First-principles data

According to r2SCAN, an O atom (bonded to 1 Ga and 3 Zn; 3.87 Å from the defect) at an O vacancy (charge +2; the missing O was bonded to 3 In; nearest metals In at 2.5 Å, In at 2.6 Å, In at 3.0 Å, Zn at 3.2 Å and Zn at 3.4 Å) in amorphous In-Ga-Zn oxide (In:Ga:Zn = 3:1:2) (remark: not checked against measurements; a learned potential made the glass; without the cell's charged background, about 0.2 eV higher per unit of positive charge; with the core hole its sign may differ) has an O 1s binding energy shift in the initial-state approximation, relative to the O mean in the pristine film of -0.39 eV and an initial-state contribution to the O 1s binding energy shift, referenced to the same atom with no defect present of -0.12 eV.